amorphous SiO2 with 4.1 OH per nm², C atom (in C8H18MoN2; bonded to 3 H and C; one of 6 alike) of the adsorbed product of the step O-H* + O-Mo(NtBu)2(NMe2)* → (O)2Mo(NtBu)2* + HNMe2 (earlier: Mo(NtBu)2(NMe2)2 binds at O-H and loses NMe2 as HNMe2), coverage 0.69 per nm²
functional: HSE06 ΔSCF on r2SCAN+rVV10 geometries
remark: not checked against measurements; one small patch, and a learned potential made the glass; the surface is metastable, as it has a lower form; the product may have lower forms
core-level C 1s binding-energy shift (relative to C bonded to 3 H and C in gaseous Mo(NtBu)2(NMe2)2): 0.12 eV

surface reaction CH<sub>2</sub>NH_ads → CH<sub>2</sub>_ads + NH_ads over Ni(111)
functional: RPBE//rev-vdW-DF2
remark: not checked against measurements
ΔE<sub>r</sub> (each adsorbed species calculated separately): -0.40 eV

an isolated pair of neutral Cd and Ir atoms, lowest electronic state found
functional: scalar-relativistic r2SCAN
E(HOMO) at a distance of 0.4 Å: -4.21 eV
E(HOMO) at a distance of 0.45 Å: -4.94 eV
E(HOMO) at a distance of 0.5 Å: -4.88 eV
E(HOMO) at a distance of 0.6 Å: -6.23 eV
E(HOMO) at a distance of 0.7 Å: -6.14 eV
E(HOMO) at a distance of 0.8 Å: -6.27 eV

amorphous indium gallium zinc oxide with an atomic ratio of In:Ga:Zn = 1:3:2, Ga atom (bonded to 4 O; 3.81 Å from the defect) at an O vacancy (charge 0; the missing O was bonded to 1 In and 2 Ga; nearest metals Ga at 1.5 Å, Ga at 1.6 Å, In at 2.7 Å, Zn at 3.3 Å and In at 3.5 Å)
functional: LAK on r2SCAN geometries
remark: such values missed their lab check; a learned potential made the glass
⁷¹Ga QCC (C_Q): 15.3 MHz

germanium-doped tetragonal ZrO<sub>2</sub> (P42/nmc) at 12.5% cation substitution, dopants stacked in consecutive adjacent cation planes normal to the polar structure's b axis, stress-free, Zr28Ge4O64 cell
functional: r2SCAN+rVV10
mass per unit volume: 6.091 g/cm3
effective polar phonon frequency: 270 cm-1

zinc-blende CdTe (F-43m), As on Te's site next to interstitial H, charge 0, C3v symmetry, local vibrational mode: the highest of 3, mainly a stretch of As-H
functional: r²SCAN
remark: the neighbours' giving way would lower it by roughly 1%
1D anharmonic fundamental frequency along this mode: 2007 cm-1
first-overtone band position including anharmonicity: 3971 cm-1
anharmonic fundamental ν<sub>01</sub> after H → D isotopic substitution: 1438 cm-1
anharmonic isotopic frequency ratio ν_H/ν<sub>D</sub>: 1.395
anharmonic frequency shift relative to the harmonic value: -2.9 %

Co1 Si1 (P2<sub>1</sub>3), suspended (111)-oriented film, 1.27 nm in thickness,, 20 atomic layers, unlike faces with the top one Co-terminated and cut 0.71 Å above the next Si layer, 300 K, current along [1-21]
functional: r²SCAN
remark: not checked against measurements; magnetic here, unlike the bulk, perhaps spuriously; functionals differ widely on its moments
ballistic conductance normalised to width: 1.10 G₀/nm
ballistic conductance per unit cross-sectional area: 0.0671 ×10¹⁵ S/m²
specific ballistic conductance (G/A) divided by its bulk value: 1.01
σ/σ<sub>bulk</sub> in the constant relaxation time approximation with τ = τ<sub>bulk</sub>: 0.909
relative contribution of the majority spin channel to the total ballistic conductance: 99 %

amorphous HfO2 with 6.7 OH per nm², surface O atom (bonded to H and Hf, and to Ga of the adsorbate; donating an H bond to O; 1.3 Å below the adsorbate-free surface's top heavy atom) beside intact adsorbed GaMe3, coverage 0.84 per nm²
functional: r2SCAN on r2SCAN+rVV10 geometries
remark: one small patch, and a learned potential made the glass
ground-state partial charge on O from Bader analysis: -1.35 e
final-state Bader charge of O, including the core-hole charge: -0.83 e

α-Al<sub>2</sub>O<sub>3</sub>(0001), hydroxylated, 15.3 bridging OH groups/nm², reaction O-H* + O-Zr(NMe2)3* → (O)2Zr(NMe2)2* + HNMe2 (later ligand exchange; following O-H* + Zr(NMe2)4 → O-Zr(NMe2)3* + HNMe2; the grafted Zr is bonded to one O and two OH of the surface), 1.37 nm² cell
functional: HSE06-D3(BJ)//r2SCAN+rVV10
remark: not checked against measurements
net reaction energy to the desorbed, separated products: 0.68 eV
reaction energy to infinitely separated products (best site among those sampled): 0.16 eV
reaction energy to the adsorbed products, before desorption: -0.08 eV
energy required to desorb the gaseous product: 0.77 eV

interstitial oxygen in amorphous indium gallium oxide (In:Ga = 1:2), at a site where it rests at charge 0 as a peroxide ion, with O bonded to Ga at 1.95 Å, In at 2.31 Å, In at 2.54 Å, and O bonded to In at 2.19 Å, In at 2.22 Å, In at 2.49 Å
functional: HISS
remark: a learned potential made the glass; not checked against measurements, and a related check on crystals missed; one site in one model
(0/-2) charge transition level below the CBM: 1.84 eV
(0/-2) charge transition level above the VBM: 2.04 eV

free-standing (001) slab of tetragonal (P42/nmc) Hf<sub>0.5</sub>Zr<sub>0.5</sub>O<sub>2</sub> with 6 cation layers, indexed on a 3.6 × 3.6 × 5.2 Å cell, Hf and Zr in alternate planes, with 1 × (O replaced by 2 Cl) on each face per 26 Å² cell
functional: r2SCAN+rVV10
remark: not checked against measurements; the film left that phase as it relaxed, and what it became depends on the search
effective co-ordination number of cation layer 1, counting inwards from each face and averaging the two: 5.4
effective co-ordination number of cation layer 2, counting inwards from each face and averaging the two: 6.8
effective co-ordination number of cation layer 3, counting inwards from each face and averaging the two: 6.7

HCN adsorbed on the ScSi (010) face terminated by scandium and silicon (c axis shortest, b axis longest)
functional: r2SCAN+rVV10//rev-vdW-DF2
remark: the same calculation in rev-vdW-DF2 missed its lab check
chemisorption or physisorption energy (negative if bound): -1.89 eV
formation energy w.r.t. CH<sub>4</sub>(g) + NH<sub>3</sub>(g) + H<sub>2</sub>(g): 1.70 eV

single Cu adatom at a close-packed step on Cu(100) with Zn in every other edge site
functional: r2SCAN+rVV10
remark: this method missed its lab check on metal adatoms; the added element's arrangement is assumed
E<sub>ads</sub>(step foot) relative to the gas-phase atom (negative = exothermic): -3.846 eV

(0001) face of beta-Si<sub>3</sub>N<sub>4</sub> carrying 6.0 NH<sub>2</sub> and 6.0 NH groups per square nanometer, etch step (*N)2(*NH)ZrF + H2O(g) → (*N)2ZrF(OH)···*NH2 (H2O adding across the Zr-N back bond (to *NH); Zr in place of the reacting Si atom; the site also has a dative bond to *NH), 1.50 nm² cell
functional: rev-vdW-DF2//r2SCAN+rVV10
remark: not checked against measurements
E<sub>ads</sub> of the reactant (negative if bound): -0.66 eV
E<sub>rxn</sub> (product minus isolated reactants): -0.97 eV

Si in place of one Mo atom 2.4 Å below the Si-terminated hexagonal MoSi2(10-11) surface
functional: rev-vdW-DF2
remark: this method missed its lab check on pure metals
Si_Mo defect formation energy with chemical potentials from solid Si and solid Mo: 3.18 eV
segregation energy relative to the equivalent site 4.6 Å below the surface (negative if this site is favored): -0.94 eV

amorphous indium gallium zinc oxide with an atomic ratio of In:Ga:Zn = 2:1:3, Zn atom (neighbours O at 1.90, 1.98 and 2.15 Å; H at 1.62 Å; nearest metal Ga at 2.63 Å; 1.62 Å from the defect) at an O vacancy holding one H (charge -1; as H on metal; the missing O was bonded to 2 In, 1 Ga and 1 Zn; nearest metals In at 2.1 Å, Zn at 2.1 Å, Ga at 2.1 Å, In at 2.2 Å and Zn at 3.3 Å)
functional: LAK ΔSCF on r2SCAN geometries
remark: not checked against measurements; a learned potential made the glass; metals trap two of the electrons, and in HSE06 such forms are almost never as stable as charge +1; includes a lasting rearrangement of the glass; without the cell's charged background, about 0.2 eV higher per unit of positive charge
XPS chemical shift ΔE<sub>b</sub> of the Zn 2p level relative to its mean in the defect-free film: 0.61 eV